When HfAl$_{2}$SrO$_{6}$ (I$\bar{4}$2m) is calculated with PBEsol, the average volume per atom is 10.1 Å³ per atom. We ran LDA on Ge$_{3}$N$_{4}$ (I$\bar{4}$3d) (uniaxial strain ∥ [110]: +2.4%) (remark: doubtful) and found that its hole eff. mass (directional harmonic avg.) is 1.470 m0. When CoFeLa$_{2}$O$_{6}$ (P$\bar{1}$) (uniaxially strained by +4.5% along [100], zero transverse strain) is calculated with MACE-MPA-0 (machine-learned potential), the total energy per atom referenced to zero strain is 16.59 meV atom⁻¹ and the tension-positive uniaxial stress is 9.263 GPa. We ran PBE on InScY$_{2}$N$_{4}$ (R3m) (biaxial ε$_{∥}$ = -1.2%, (0001) plane) and found that its ε$_{zz}$ (z normal to the (0001) plane) is 0.621 %. We ran PBE on Hf2Ti2C3N (R-3m) and found that its electronic density of states near the Fermi level (within about 0.2 eV) is 0.149 states/eV per atom. When SbVS$_{4}$ (P$\bar{6}$m2) (keeping the SbNbS$_{4}$ lattice) is calculated with rev-vdW-DF2, the electronic density of states near the Fermi level (within about 0.2 eV) is 0.576 states/eV per atom, the spin polarization ratio near the Fermi energy is -24.05 % and the largest on-site spin moment is 0.803 Bohr magnetons. When Sr2SnRuO6 (I4/m) is calculated with r²SCAN, the average volume per atom is 12.9 Å³ per atom. When AlLuO3 (P3m1) is calculated with LDA (remark: doubtful: it includes the strain energy of another functional's geometry), the ΔE$_{f}$ is -3.36 eV/atom.